DFT results

Pt2Al in Fm-3m, Pd substituting for Pt, 1 in 16 by MACE-MPA-0 (machine-learned potential) => energy of substitution 0.2 eV
monoclinic Hg₃Te₂Se in Pm, #6 by PBEsol => V/N 33 Å³/atom
CeTiGe in I4/mmm by r²SCAN => density of states within about 0.2 eV of the Fermi energy 2.033 states/eV per atom, spin polarisation in the vicinity of the Fermi level 73.99 %, largest atomic spin magnetic moment 0.831 μ_B
(0001)-oriented rhombohedral calcium iridate surface in R3̄, #148, d_slab = 19.4 Å by r²SCAN => work function 4.8 eV
(1 1 0)-oriented tetragonal ZnRhHfSc surface in P4mm, #99, d_slab = 9.1 Å by r²SCAN => density of states within about 0.2 eV of the Fermi energy 0.662 states/eV per atom
TaNbNi in Fddd, (100) surface, 3.8 Å film by r2SCAN+SOC (remark: doubtful: it includes the strain energy of another functional's geometry) => surface formation energy 2.7 J/m²
MgIr2O6 in P42/mnm, (001) surface, 13.9 Å film by HSE06 => theoretical bandgap 0.0 eV
triclinic Cd₃Zn₅Te₈ in P1, #1 by bond-order (force field) => V/N 37 Å³/atom
hexagonal TaMo₂VS₈ in P6̄m2, #187, neutral Ta-on-Mo antisite (Ta_Mo), 36-atom supercell by HSE06+D3(BJ) => density of states within about 0.4 eV of the Fermi energy 0.246 states/eV per atom, spin polarisation in the vicinity of the Fermi level 5.71 %, cell spin magnetic moment 3.032 μ_B, largest atomic spin magnetic moment 1.166 μ_B
trigonal manganese(II) fluorosulfate in P3̄, #147, two-dimensional structure, 1L by LDA+U+SOC => magnetic moment per atom 0.5 μB/atom
triclinic Al₂In₆P₅As₃ in P1, #1, neutral vacant In site (VIn) (site 2 of 6), 32-atom supercell by sX-LDA (remark: doubtful) => cell spin magnetic moment 0.500 μ_B, largest atomic spin magnetic moment 0.334 μ_B
monoclinic Cu₆Ba₃SiGe₂ in C2/m, #12 by r²SCAN => mean interatomic distance between silicon and its 6 nearest neighbouring atoms 2.427 Å, mean interatomic distance between germanium and its 6 nearest neighbouring atoms 2.477 Å